Simulation summary

r2SCAN with spin-orbit coupling, by independent particles and with the shift to HSE06's gap, at long wavelengths predicts that Ga8In4Li6S5Se12Zn2 in P3m1, No. 156 (gap: HSE06, wavelength: 589, thickness: 500) has an independent-particle refractive index with SOC in the long-wavelength limit of 2.57 and a Δn(ω→0) (IPA+SOC) of 0.017. r2SCAN with spin-orbit coupling, by independent particles and with the shift to HSE06's gap, at long wavelengths gives LiMg6Ga2AlTe9 in Cm (gap: HSE06, wavelength: 589, thickness: 500) an independent-particle refractive index with SOC in the long-wavelength limit of 2.50 and a Δn(ω→0) (IPA+SOC) of 0.196.